DFT results

monoclinic Sr$_{4}$AlSbO$_{8}$ (space group C2/m); vdW-DF-cx; electron effective mass: 0.47 m_e